Simulation summary

When HfWCN [P3m1] is calculated with r2SCAN, the DOS within ~0.4 eV of E_F is 0.372 states/eV per atom.
When VZr₆Te₂ [P-62m] is calculated with LDA, the DOS within ~0.4 eV of E_F is 0.839 states/eV per atom.
When the (001) surface of thenardite (Na2SO4) [Fddd] (12.3 Å film) is calculated with HSE06@PBE, the theoretical VBM–CBM gap is 6.63 eV.
We ran PBEsol on the (110) surface of AlCu₂Au [Pmmm] (8.8 Å thick layer) and found that its work function is 4.87 eV.